LiGe (I4$_1$/amd)
functional: r2SCAN, for the best-conducting or the mean polarisation
remark: above a zero of ε1 at 1.54 eV that is too damped to count
energy of the lowest plasmon for the best-conducting or the mean polarisation: 15.48 eV

Cs$_7$B$_{12}$H$_{12}$ (R$\bar{3}$m), wavelength: 555, thickness: 200
functional: r2SCAN, for the best-conducting or the mean polarisation
energy of the lowest plasmon for the best-conducting or the mean polarisation: 1.97 eV

NbSe$_4$ (P4/mcc)
functional: r2SCAN, for the best-conducting or the mean polarisation
energy of the lowest plasmon for the best-conducting or the mean polarisation: 1.17 eV

Cu$_5$Te$_4$ (Pmm2), wavelength: 633, thickness: 10
functional: r2SCAN, for the best-conducting or the mean polarisation
energy of the lowest plasmon for the best-conducting or the mean polarisation: 2.13 eV

Na3CaSi8 (P-4m2)
functional: r2SCAN, for the best-conducting or the mean polarisation
remark: above a zero of ε1 at 2.16 eV that is too damped to count
energy of the lowest plasmon for the best-conducting or the mean polarisation: 15.20 eV

CaY$_3$Sc$_4$Te$_8$ (R$\bar{3}$m)
functional: r2SCAN, for the best-conducting or the mean polarisation
remark: above a zero of ε1 at 2.03 eV that is too damped to count
energy of the lowest plasmon for the best-conducting or the mean polarisation: 16.05 eV

Y10AuP5S4 (P4/mmm)
functional: r2SCAN, for the best-conducting or the mean polarisation
remark: above a zero of ε1 at 1.76 eV that is too damped to count
energy of the lowest plasmon for the best-conducting or the mean polarisation: 16.70 eV

La$_3$Th$_4$N$_7$ (R3)
functional: r2SCAN, for the best-conducting or the mean polarisation
energy of the lowest plasmon for the best-conducting or the mean polarisation: 1.97 eV

Mg$_{14}$Ti$_7$O$_{12}$N$_9$ (P$\bar{3}$m1)
functional: r2SCAN, for the best-conducting or the mean polarisation
energy of the lowest plasmon for the best-conducting or the mean polarisation: 1.66 eV

Li$_4$PdAu$_3$ (Im$\bar{3}$m)
functional: r2SCAN, for the best-conducting or the mean polarisation
energy of the lowest plasmon for the best-conducting or the mean polarisation: 7.79 eV

Ho$_5$Al$_4$ (P6$_3$/mcm)
functional: r2SCAN, for the best-conducting or the mean polarisation
remark: above a zero of ε1 at 0.34 eV that is too damped to count
energy of the lowest plasmon for the best-conducting or the mean polarisation: 13.82 eV

LiSc$_3$O$_3$N (Pm$\bar{3}$m)
functional: r2SCAN, for the best-conducting or the mean polarisation
energy of the lowest plasmon for the best-conducting or the mean polarisation: 2.28 eV